DFT (PBE) run on TaTi7SiC3 [Cm], +1.5% shear strain between [001] and [010] finished: density of states within about 0.4 eV of the Fermi level = 0.703 states/eV per atom, energy relative to the unstrained cell = 0.162 meV/atom, shear stress = 0.222 GPa
DFT (PBE) run on NiCoGeSi [Pm] finished: density of states within about 0.4 eV of the Fermi level = 0.359 states/eV per atom
r2SCAN meta-GGA run on Mo3Nb2Hf3N8 [Pm], +1.5% uniaxial strain along [100] finished: density of states within about 0.4 eV of the Fermi level = 0.380 states/eV per atom
r2SCAN meta-GGA run on ZrMg4Sr [P-6m2] finished: density of states within about 0.4 eV of the Fermi level = 0.924 states/eV per atom
SCAN run on NbTa3C4 [C2/c] finished: density of states within about 0.4 eV of the Fermi level = 0.320 states/eV per atom
r2SCAN+D3(BJ) run on WReMoNbS8 [Pmm2], -2% biaxial strain in the (010) plane finished: density of states within about 0.4 eV of the Fermi level = 0.358 states/eV per atom, energy relative to the unstrained cell = 12.09 meV/atom, mean in-plane stress, positive in tension = -5.258 GPa
DFT (PBEsol) run on Al9NiAgIr [P4mm] (remark: doubtful) finished: density of states within about 0.4 eV of the Fermi level = 0.375 states/eV per atom
r2SCAN meta-GGA run on iron(II) sulfate [Cmcm], on the lattice of FeSeO4 (remark: doubtful) finished: density of states within about 0.4 eV of the Fermi level = 0.157 states/eV per atom, spin polarisation near the Fermi level = 50.80 %
DFT (PBEsol) run on Nb4NaO5F [P4/mmm], +2% biaxial strain in the (001) plane, other dimensions held finished: density of states within about 0.4 eV of the Fermi level = 0.247 states/eV per atom, energy relative to the unstrained cell = 15.57 meV/atom, mean in-plane stress, positive in tension = 9.722 GPa
r2SCAN meta-GGA run on Ti3V2Ge3 [P63/mcm], +1.6% uniaxial strain along [0001], other dimensions held finished: density of states within about 0.4 eV of the Fermi level = 0.686 states/eV per atom, energy relative to the unstrained cell = 3.867 meV/atom, uniaxial stress, positive in tension = 5.288 GPa
DFT (PBE) run on Al4Cu3Ni5 [P3m1] finished: density of states within about 0.4 eV of the Fermi level = 0.490 states/eV per atom
r2SCAN meta-GGA run on lautite (CuAsS) finished: density of states within about 0.4 eV of the Fermi level = 0.079 states/eV per atom
DFT (PBE) run on V2MnCuS7 [C2] finished: density of states within about 0.4 eV of the Fermi level = 0.527 states/eV per atom, spin polarisation near the Fermi level = 14.97 %, largest spin moment on one atom = 3.030 μB
DFT-LDA run on TaW3Se5Te3 [Pm] (remark: doubtful) finished: density of states within about 0.4 eV of the Fermi level = 0.301 states/eV per atom
r2SCAN meta-GGA run on Sn3Cu2Ni6Pd [P-3m1], at 6 GPa finished: density of states within about 0.4 eV of the Fermi level = 0.519 states/eV per atom
DFT (PBE) run on MoWTe4 [Pm], +1% biaxial strain in the (001) plane finished: density of states within about 0.4 eV of the Fermi level = 0.335 states/eV per atom
DFT-LDA run on AgInPBr [P2/m], at 6 GPa finished: density of states within about 0.4 eV of the Fermi level = 0.274 states/eV per atom
optB88-vdW run on ReMo3S6Se2 [Cm], +1.5% shear strain between [100] and [010] finished: density of states within about 0.4 eV of the Fermi level = 0.280 states/eV per atom
GFN1-xTB (tight binding) run on Ge6Si5C [P3m1] finished: density of states within about 0.4 eV of the Fermi level = 0.091 states/eV per atom
optB86b-vdW run on MoNi6Si6 [P6/mmm] (remark: doubtful) finished: density of states within about 0.4 eV of the Fermi level = 0.422 states/eV per atom
LAK run on Ti2WHf3N6 [C2/m] finished: density of states within about 0.4 eV of the Fermi level = 0.407 states/eV per atom
rev-vdW-DF2 run on Sn6C5Ge [P3m1] (remark: doubtful: the average over energy may be far from the value at the Fermi level itself, and can even change the other way) finished: density of states within about 0.4 eV of the Fermi level = 0.183 states/eV per atom
r2SCAN meta-GGA run on VGaTe4 [P2/m] finished: density of states within about 0.4 eV of the Fermi level = 0.439 states/eV per atom, largest spin moment on one atom = 1.678 μB
DFT (PBEsol) run on Pt2Ni6GeSi3 [Pm] (remark: doubtful: the average over energy may be far from the value at the Fermi level itself, and can even change the other way) finished: density of states within about 0.4 eV of the Fermi level = 0.380 states/eV per atom
DFT-LDA run on ZrMoSi4 [P2] finished: density of states within about 0.4 eV of the Fermi level = 0.301 states/eV per atom
LAK run on Ru3TiO8 [Immm], +0.8% biaxial strain in the (001) plane finished: density of states within about 0.4 eV of the Fermi level = 0.625 states/eV per atom
r2SCAN+rVV10 run on AlGa2B3Sb6 [P3m1] finished: density of states within about 0.4 eV of the Fermi level = 0.380 states/eV per atom
DFT (PBEsol) run on GaPt8Sc2Sb [R3m], at 12 GPa finished: density of states within about 0.4 eV of the Fermi level = 0.453 states/eV per atom
GFN1-xTB (tight binding) run on VMoW2S8 [Pmm2], -3% biaxial strain in the (010) plane finished: density of states within about 0.4 eV of the Fermi level = 0.341 states/eV per atom, energy relative to the unstrained cell = 17.62 meV/atom, mean in-plane stress, positive in tension = -6.117 GPa
DFT (PBEsol) run on nickel monosilicide [P4/mmm] finished: density of states within about 0.4 eV of the Fermi level = 0.329 states/eV per atom
DFT (PBEsol) run on Hf2RuNi [P4/mmm] finished: density of states within about 0.4 eV of the Fermi level = 0.740 states/eV per atom
PBE+D3 run on silver metagermanate [Cmc21] (remark: doubtful) finished: density of states within about 0.4 eV of the Fermi level = 0.058 states/eV per atom